Simulation summary

r2SCAN shifted to the HSE06 gap predicts that silver lanthanum molybdate (I-4, No. 82) has a refractive index for 589 nm light polarised normal to the c axis of 2.24 and a refractive index n in the crystallographic c direction at λ = 589 nm of 2.17.
r2SCAN meta-GGA predicts that IrO<sub>6</sub>Ru<sub>2</sub> (P321, No. 150) has a N(E<sub>F</sub>) with SOC of 0.46 per eV per atom and a cohesive energy including spin-orbit coupling of 5.00 eV/atom.
r2SCAN+rVV10 gives CsYbI3 (Pnma) a distance to the convex hull of 18 meV per atom, an atomization energy per atom of 3.25 eV/atom, a ρ of 5.17 g/cm3 and a ΔE<sub>f</sub> with SOC of -1.734 eV/atom.
r2SCAN meta-GGA gives Sr2AgAu6Al (C2/m) an ω<sub>p</sub> of 4.00 eV, an RMS Fermi velocity of 6.78 ×10⁵ m/s, a ρ<sub>0λ</sub> product of 21.7 ×10⁻¹⁶ Ω m², a minimum plasma frequency of 3.21 eV, a ħω_p (max) of 4.56 eV and a ρλ product along the best axis of 17.3 ×10⁻¹⁶ Ω m².
r2SCAN meta-GGA gives ordered LaCu<sub>2</sub>In<sub>0.5</sub>Al<sub>1.5</sub> (P-4m2, No. 115) a 450 nm reflectance of 52 %, a 550 nm reflectance of 50 %, a 633 nm reflectance of 50 % and a 650 nm reflectance of 50 %.
r2SCAN+rVV10 predicts that Ag<sub>5</sub>Cl<sub>8</sub>Cu (I-4, No. 82) has a magnetic moment at the Cu site of 0.53 Bohr magnetons.
r2SCAN meta-GGA gives CdHoO<sub>4</sub>Rh (Imma, No. 74) an electron effective mass along b of 0.42 m_0, a m<sub>e</sub>* along c of 0.47 m_0 and an electron effective mass m<sub>e</sub>* along the a direction of 0.62 m_0.
r2SCAN+rVV10 gives Br<sub>2</sub>Cl<sub>4</sub>LiU (C2, No. 5) an absolute local spin moment on U including SOC of 1.02 Bohr magnetons.
r2SCAN+rVV10 predicts that Cs<sub>2</sub>PdRh<sub>2</sub>S<sub>4</sub> (Fmmm, No. 69) has a m<sub>e</sub>* of 2.10 m_0.
r2SCAN meta-GGA gives Ga<sub>6</sub>Mg<sub>5</sub> (Cmmm, No. 65) an ω<sub>p</sub> of 6.03 eV, an RMS Fermi velocity of 10.6 ×10⁵ m/s, a ρ<sub>0λ</sub> product of 15.1 ×10⁻¹⁶ Ω m², a minimum plasma frequency of 3.16 eV, a ħω_p (max) of 8.05 eV and a ρλ product along the best axis of 9.24 ×10⁻¹⁶ Ω m².
r2SCAN+U predicts that RbUPuO6 (C2/m) has a spontaneous magnetization of 0.20 T.
r2SCAN meta-GGA predicts that Ca<sub>2</sub>LaZn (P4mm, No. 99) has a mean net atomic charge of Ca from Bader analysis of 0.80 e, a mean net atomic charge of La from Bader analysis of 0.16 e and a mean net atomic charge of Zn from Bader analysis of -1.76 e.
r2SCAN meta-GGA predicts that Mg<sub>8</sub>PdPt<sub>2</sub> (Immm, No. 71) has an interband ε<sub>2</sub> at 0.5 eV of 100, an interband ε<sub>2</sub> at 0.75 eV of 61, an interband ε<sub>2</sub> at 1 eV of 38, an interband ε<sub>2</sub> at 1.25 eV of 22, an interband ε<sub>2</sub> at 1.5 eV of 16 and an interband ε<sub>2</sub> at 2 eV of 7.4.
r2SCAN+rVV10 gives CH<sub>5</sub>N<sub>5</sub>O<sub>6</sub>PbS (P-1, No. 2) a volume of 11.4 A^3/atom.
r2SCAN meta-GGA predicts that ScZn<sub>6</sub>Zr (Amm2, No. 38) (remark: metallic, and in good metals electrons carry most of the heat) has a B/G of 3.47, a longitudinal sound velocity of 4.50 km s⁻¹, a transverse sound velocity of 2.06 km s⁻¹, a Debye sound velocity v<sub>D</sub> of 2.32 km s⁻¹, a Debye temperature of 274 K and a κ<sub>min</sub> of 0.75 W m⁻¹ K⁻¹.
HSE06 hybrid DFT predicts that Cr<sub>2</sub>Na<sub>3</sub>PdS<sub>6</sub> (C2/m, No. 12) has a theoretical minimum direct band gap of 1.00 eV.
r2SCAN meta-GGA gives Ti3Pd5 (P4/mmm) an abs. cross section per particle volume (small sphere in water, 400–700 nm) of 9.0 μm²/μm³ and an abs. cross section per particle volume (small sphere in water, 700–1350 nm) of 6.4 μm²/μm³.
r2SCAN meta-GGA gives CuNi<sub>3</sub>Si<sub>4</sub>Y<sub>2</sub> (P-4m2, No. 115) a real dielectric function ε<sub>1</sub>(633 nm) of -1.2 and an imaginary part of the dielectric function at 633 nm of 11.
r2SCAN meta-GGA predicts that bismuth dioxide (C2/c, No. 15) has a m<sub>e</sub>* (DOS) of 1.3 m_0, a conduction-band effective DOS at room temperature of 3.9e+19 per cm³, an energy difference between the first and second conduction bands of 1.26 eV, a hole mass of 3.1 m_0, a hole density-of-states effective mass of 8.2 m_0 and an effective density of states at the valence band edge at room temperature of 5.9e+20 per cm³.
r2SCAN meta-GGA predicts that Fe<sub>4</sub>Zn<sub>9</sub>Zr<sub>11</sub> (Cmmm, No. 65) has a minimum Zr–Fe interatomic distance of 2.61 Å, a minimum Fe–Zn interatomic distance of 2.68 Å, a nearest-neighbour Zn–Zn distance of 2.77 Å and a minimum Zr–Zn interatomic distance of 2.85 Å.
r2SCAN meta-GGA gives Co<sub>3</sub>Ge<sub>8</sub>Y<sub>4</sub> (Pmm2, No. 25) a volume of 18.3 A^3/atom.
r2SCAN meta-GGA predicts that HfNiP (P63/mmc) has a Hf 5d electron count per atom (filled states) of 3.2, an occupied Hf 5d band centre relative to E<sub>F</sub> of -3.09 eV, a Ni 3d electron count per atom (filled states) of 8.8, an occupied Ni 3d band centre relative to E<sub>F</sub> of -2.78 eV, a P 3p electron count per atom (filled states) of 3.8 and an occupied P 3p band centre relative to E<sub>F</sub> of -5.01 eV.
r2SCAN meta-GGA predicts that PaPuGa6 (P-6m2) has a magnetic moment at the Pa site of -0.66 Bohr magnetons and a magnetic moment at the Pu site of 4.98 Bohr magnetons.
r2SCAN meta-GGA gives tetragonal NaDyCu₂F₈ (I422) a formation energy of -2.95 eV/atom.